First-principles data

Within r2SCAN+rVV10, CaO(100)/SrO₂(001) is found to have a work of separation of 1.25 J m⁻², a minimum distance across the interface d_min of 2.23 angstrom and an interface dipole potential step ΔV of -0.751 eV.
the PrPt₂(100)/AlSb(100) contact, fit 2 was studied in r2SCAN+rVV10 with HSE06 band edges (remark: this method failed a lab check: a barrier's change between two metals on one substrate; 4f levels left out), where its φ_Bn equals 1.06 eV and its φ_Bp equals 0.497 eV.
Within r²SCAN, tetragonal Mg₄Zn₄TeSe₅S₂ (I4̄2m) is found to have a net magnetic moment μ of 0.00 μB/atom.
La₂SiO₅(101̄) with a CaO(100) overlayer, fit 2 was studied in r2SCAN+rVV10 with HSE06 band edges, where its valence-band edge of CaO above that of La₂SiO₅ equals 0.582 eV and its conduction-band edge of CaO above that of La₂SiO₅ equals -0.348 eV.
Within r2SCAN+rVV10, a film of Os(0001) on Mo-ended tungsten carbide-structured MoC(0001) is found to have a work of separation of 5.83 J m⁻², a W_ad (capped at 2γ_metal) of 5.83 J m⁻², a contact angle θ of 53.2 deg and an equilibrium interface separation d_eq of 2.27 angstrom.
Within r2SCAN+rVV10, ZrTe₃(001)/rhombohedral Al₂O₃(0001) is found to have a minimum distance across the interface d_min of 2.86 angstrom and an interface dipole potential step ΔV of -0.804 eV.
Fm-3m Ir(100) on Pm-3m BaSnO3(100), fit 2 was studied in r2SCAN+rVV10, where its minimum distance across the interface d_min equals 2.08 angstrom and its interface dipole potential step ΔV equals 0.968 eV.
Within r2SCAN+rVV10, Pm-3m Sr3SnO(100) on Fm-3m YB12(100) is found to have a work of separation of 2.23 J m⁻², a minimum distance across the interface d_min of 1.55 angstrom and a ΔΦ (Sr₃SnO relative to YB₁₂) of -2.24 eV.
Within r2SCAN+rVV10 with HSE06 band edges, HfSeS on WS2 (remark: this method failed a lab check: barrier for holes) is found to have a valence-band edge of WS₂ above that of HfSeS of 0.282 eV.
a film of Re(0001) on Ta-ended ε-Fe2N-structured Ta₂N(0001) was studied in r2SCAN+rVV10, where its work of separation equals 6.04 J m⁻², its W_ad (capped at 2γ_metal) equals 6.04 J m⁻², its contact angle θ equals 28.0 deg and its equilibrium interface separation d_eq equals 2.19 angstrom.
Within r2SCAN+rVV10, PdCu₃(111)/B₆O(0001), fit 3 (remark: this method failed a lab check: work of separation) is found to have a work of separation of 3.96 J m⁻².
the junction between Ge₁₋ₓSnₓ (x = 0.125) and Si₁₋ₓGeₓ (x = 0.5625), coherently strained to (001)-oriented Ge₀.₈₇₅Sn₀.₁₂₅ was studied in HSE06 + SOC, where its conduction-band edge of Si₀.₄₃₇₅Ge₀.₅₆₂₅ above that of Ge₀.₈₇₅Sn₀.₁₂₅ equals -0.130 eV, its valence-band edge of Ge₀.₈₇₅Sn₀.₁₂₅ above that of Si₀.₄₃₇₅Ge₀.₅₆₂₅ equals 0.231 eV, its calculated energy gap of Ge₀.₈₇₅Sn₀.₁₂₅ equals 0.268 eV and its calculated energy gap of Si₀.₄₃₇₅Ge₀.₅₆₂₅ equals 0.369 eV.
Pm-3m TiRu(100) on P42/nmc ZrO2(001), fit 4 was studied in r2SCAN+rVV10, where its minimum distance across the interface d_min equals 1.90 angstrom and its interface dipole potential step ΔV equals -0.600 eV.
In(001)/BaSnO₃(100) was studied in r2SCAN+rVV10, where its minimum distance across the interface d_min equals 2.30 angstrom and its interface dipole potential step ΔV equals 0.175 eV.
SrNbO₃(100)/GaAs(110) was studied in r2SCAN+rVV10 (remark: this method failed a lab check: work of separation), where its work of separation equals 1.25 J m⁻².
The (111) surface of cubic MgZr₃O (Pm3̄m) was studied in r²SCAN, where its surface energy equals 1.53 J m⁻².
Within r2SCAN+rVV10, Zn(0001)/NbRh₃(111) is found to have a work of separation of 4.00 J m⁻², a minimum distance across the interface d_min of 2.59 angstrom and a ΔΦ (Zn relative to NbRh₃) of -0.634 eV.
Within DD-r2SCANH with spin-orbit coupling, SrCu2SiS4 (P3121) is found to have a minimum direct energy gap less the fundamental gap with the dielectric-dependent hybrid DD-r²SCANH of 0.00 eV.
Within r2SCAN+rVV10 with HSE06 band edges, a VTe₂ contact to 1L PtSe₂ (remark: this method failed a lab check: a barrier's change between two contacts, against spectra) is found to have a φ_Bn of 0.817 eV and a φ_Bp of 0.924 eV.
SrP(101̄0) with a NaCl(100) overlayer was studied in r2SCAN+rVV10 with HSE06 band edges, where its valence-band edge of NaCl above that of SrP equals -5.12 eV and its conduction-band edge of NaCl above that of SrP equals 0.425 eV.
Sr4PbTi3O12 (P21) was studied in PBEsol, where its net magnetic moment μ equals 0.00 μB/atom.
SrTaN2 (R-3m) was studied in r²SCAN, where its net magnetic moment μ equals 0.00 μB/atom.
Within HSE06 + SOC, the junction between InₓGa₁₋ₓAs (x = 0.5) and In₀.₁₂₅Al₀.₃₁₂₅Ga₀.₅₆₂₅As, coherently strained to (001)-oriented In₀.₂₅Al₀.₇₅As is found to have a conduction-band edge of In₀.₁₂₅Al₀.₃₁₂₅Ga₀.₅₆₂₅As above that of In₀.₅Ga₀.₅As of 0.461 eV, a valence-band edge of In₀.₅Ga₀.₅As above that of In₀.₁₂₅Al₀.₃₁₂₅Ga₀.₅₆₂₅As of 0.202 eV, a calculated energy gap of In₀.₅Ga₀.₅As of 0.727 eV and a calculated energy gap of In₀.₁₂₅Al₀.₃₁₂₅Ga₀.₅₆₂₅As of 1.39 eV.
KMgF₃(100)/cubic ZnS(100), fit 2 was studied in r2SCAN+rVV10, where its work of separation equals 0.665 J m⁻², its minimum distance across the interface d_min equals 2.07 angstrom and its interface dipole potential step ΔV equals -0.230 eV.
Within r2SCAN+rVV10, ScN(100)/YN(100) is found to have a work of separation of 0.685 J m⁻², a minimum distance across the interface d_min of 2.49 angstrom and an interface dipole potential step ΔV of 0.192 eV.
Within r2SCAN+rVV10, Ta(100)/Pd₅B₂(111̄), fit 3 is found to have a work of separation of 4.45 J m⁻², a minimum distance across the interface d_min of 2.34 angstrom and a ΔΦ (Ta relative to Pd₅B₂) of -0.911 eV.
Within r2SCAN+rVV10, Al(110)/CaSnF₆(011̄2), fit 2 is found to have a minimum distance across the interface d_min of 1.75 angstrom and an interface dipole potential step ΔV of 0.0871 eV.
orthorhombic In₂BrCl (Pmc2₁) was studied in HSE06, where its calculated smallest valence-to-conduction band separation at the same k-point equals 2.16 eV and its calculated E_gap with SO coupling equals 1.46 eV.
hexagonal GaN(0001)A with a BaTiSi₃O₉(0001) overlayer was studied in r2SCAN+rVV10 with HSE06 band edges, where its valence-band edge of BaTiSi₃O₉ above that of GaN equals -1.69 eV and its conduction-band edge of BaTiSi₃O₉ above that of GaN equals 0.174 eV.
The (112) surface of Ir4Be3Si (I4/mmm) was studied in r²SCAN, where its surface energy equals 2.75 J m⁻².
the junction between InₓGa₁₋ₓAs (x = 0.5) and InₓAl₁₋ₓAs (x = 0.4375), coherently strained to (001)-oriented InP was studied in HSE06 + SOC, where its conduction-band edge of In₀.₄₃₇₅Al₀.₅₆₂₅As above that of In₀.₅Ga₀.₅As equals 0.582 eV, its valence-band edge of In₀.₅Ga₀.₅As above that of In₀.₄₃₇₅Al₀.₅₆₂₅As equals 0.294 eV, its calculated energy gap of In₀.₅Ga₀.₅As equals 0.652 eV and its calculated energy gap of In₀.₄₃₇₅Al₀.₅₆₂₅As equals 1.53 eV.
Li solute in Cu at 550 K was studied in r²SCAN, where its ΔG_seg (bulk → GB) equals -0.234 eV, its minimum segregation energy equals -0.238 eV and its volume change per solute atom equals 0.374 Å^3.